At the HSE06+D3(BJ) level, a neutral H interstitial in Bi3SbS2Te4 (P1) (30-atom cell) shows a calculated HOMO-LUMO energy gap ΔEHL of 0.000 eV.
According to DFT (PBEsol), Ir3Zn2 (R-3m) has an average volume per atom of 13.8 Å³ per atom.
At the DFT (r2SCAN) level, Mg5ZnGa6 (Immm) shows an average DOS within approximately ±0.4 eV of the Fermi level of 0.325 states/eV per atom.
According to DFT (r2SCAN), Mo replacing Si (12-fold site) in TiSi2 (titanium disilicide) (C2/c) (1 in 20) has an energy of substitution of 1.20 eV.
According to hybrid DFT (HSE06), the Y2FeC2(001) surface (C2/m) (22.5 Å film) has a net magnetic moment μ of 0.36 μ_B/atom.
According to DFT (r2SCAN), Zn replacing Ag in AgAl3As2Te2 (P-4m2) (1 in 4) has an energy of substitution of 0.72 eV.
At the hybrid DFT (HSE06) level, Nb replacing Cu in khatyrkite (Al2Cu) (12.5% Nb) shows an average DOS within approximately ±0.4 eV of the Fermi level of 0.323 states/eV per atom.
According to r2SCAN+rVV10, NbWS3Se (P3m1) has a heat of formation of -1.04 eV/atom.
At the HSE03 level, N replacing O (site 3 of 5) in α-nickel molybdate (6.25% N) shows a calculated widest band gap in the vicinity of the Fermi level of 1.352 eV, a calculated HOMO-LUMO energy gap ΔEHL of 1.343 eV, a cell spin magnetic moment of 7 μ_B and a maximum atom-resolved spin moment of 1.707 μ_B. Measurements on undoped NiMoO4 (C2/m) find an optical gap of 2.81 eV (powder, UV-Vis diffuse reflectance).
At the r2SCAN+rVV10 level, a neutral Pd vacancy in Ti4Co3Pd (R-3m) (32-atom cell) shows an average DOS within approximately ±0.4 eV of the Fermi level of 0.809 states/eV per atom, a DOS spin polarization near EF of 19.92 % and a maximum atom-resolved spin moment of 1.590 μ_B.
At the hybrid DFT (HSE06) level, the neutral Al self-interstitial in Ga4Al3As7 (R3) (42-atom cell, from the pure elements) (remark: doubtful: it includes the strain energy of another functional's geometry) shows a defect formation enthalpy ΔHf of 4.06 eV.
According to DFT (PBEsol), As substituting for Sb in SrBeSbH (P3m1) (1 in 9) has an energy of substitution of -0.33 eV.
According to DFT (r2SCAN), the Nb4W3(010) surface (Cm) (8.0 Å film) has an average DOS within approximately ±0.2 eV of the Fermi level of 0.923 states/eV per atom.
At the DFT (r2SCAN) level, Sr2AlGeP (P2_1/m) shows a heat of formation of -0.87 eV/atom.
At the DFT (r2SCAN) level, YTiVIr2 (F222) shows an average DOS within approximately ±0.4 eV of the Fermi level of 0.711 states/eV per atom, a VRH shear modulus G of 51.84 GPa, an E_VRH of 141.1 GPa, a ν (Hill average) of 0.361, a longitudinal acoustic velocity (polycrystalline average) of 4.819 km s⁻¹ and a polycrystalline transverse sound velocity of 2.248 km s⁻¹.
According to DFT (PBEsol), a neutral Fe-on-Sc antisite in Sc2HfFe9 (R-3m) (36-atom cell) has an average displacement of first-nearest-neighbor atoms away from the defect site of -0.041 Å and a largest displacement of a host atom of 0.070 Å.
At the r2SCAN+rVV10 level, the (100) surface of Ni3Cu4 (C2/m) (5.4 Å film) shows a surface energy per unit area of 2.50 J m-2.
At the HSE06+D3(BJ) level, a sheet of ZrSnTe4 (P2/m) (1 layer) (remark: doubtful: it includes the strain energy of another functional's geometry) shows a heat of formation of -0.35 eV/atom.
At the DFT (r2SCAN) level, the La3NPSb(010) surface (P2_1/m) (12.9 Å film) shows an ionization energy of 3.07 eV.
At the DFT (r2SCAN) level, the (11-20) surface of Ru5Pt (P-6m2) (4.1 Å film) shows an avg. NN distance rNN of 2.464 Å, a film thickness t from the outermost nuclear positions of 2.793 Å and a separation of the closest pair of atoms of 2.415 Å.
At the HISS level, the (100) surface of Ti2Pd2In (P4/mbm) (3.7 Å film) shows a calculated band gap of 0.00 eV.
At the DFT (r2SCAN) level, a neutral As vacancy in Rh2AsBi (P2_1/c) (32-atom cell, from the pure elements) shows a defect formation enthalpy ΔHf of 2.50 eV.
At the r2SCAN+SOC level, Mg4Ag4Zn7Ga (Immm) (middle pair) shows an average DOS within approximately ±0.4 eV of the Fermi level of 0.277 states/eV per atom.
At the hybrid DFT (HSE06) level, the Ag2Cu2In(11-20) surface (R-3m) (10.1 Å film) shows an average DOS within approximately ±0.2 eV of the Fermi level of 0.316 states/eV per atom.